LAK on r2SCAN geometries gives an O atom (bonded to 4 In; 3.81 Å from the defect) at an O vacancy (charge 0; the missing O was bonded to 1 In, 1 Ga and 2 Zn; nearest metals Ga at 1.6 Å, Zn at 1.9 Å, Zn at 2.5 Å, In at 2.5 Å and Ga at 3.5 Å) in melt-quenched amorphous InGaZnO₄ (quench rate 3 K/ps) (remark: such values missed their lab check; a learned potential made the glass) a ¹⁷O C_Q of 1.72 MHz.